compound	space group	system	method	remark	result
CdLiAgSiSe2S2	P1	-	optB86b-vdW	-	optical absorption threshold at 10 per micron 2.671 eV; reflectivity at 589 nm 23.93 %; RI at 589 nm 2.906; extinction coefficient k at 589 nm 0.152; RI at 193 nm 2.247; extinction coefficient k at 193 nm 1.672
GaCu2CaGe	Imm2	neutral missing Ge atom, 25-atom cell, from the pure elements	HSE06	doubtful: it includes the strain energy of another functional's geometry	E_f 1.39 eV
TaNb3W3Mo	R3m	neutral Nb vacancy (next to 3 Mo, 6 Nb, 1 Ta and 4 W), 32-atom cell, from the pure elements	PBEsol	-	E_f 3.97 eV
ordered W0.8Mo0.2C	P-6m2	Nb dopant on a W site (site 1 of 2), 1 in 16	PBEsol	-	substitution energy E_sub 0.08 eV